DFT results

| crystal | symmetry | system | theory | remark | result |
|---|---|---|---|---|---|
| 2H-TaS2 | P63/mmc | Si substituting for S, 1 in 16 | rVV10 | - | substitution energy E_sub 3.27 eV |
| AuIn | - | (001) film, about 13 Å thick, with Ag for the outermost In | HSE | - | D(E) averaged from about 0.2 eV below to about 0.2 eV above E_F 0.270 states/eV per atom |
| Mo2P3 | P-6m2 | neutral Mo vacancy, 35-atom cell, P-rich | HSE | doubtful: it includes the strain energy of another functional's geometry | ΔE_f 2.83 eV |
| ordered Zr0.4Ti0.6C | Immm, orthorhombic | Ti-site Sc (site 2 of 2), on 1 of 15 sublattice sites | HSE | - | D(E) averaged from about 0.4 eV below to about 0.4 eV above E_F 0.118 states/eV per atom |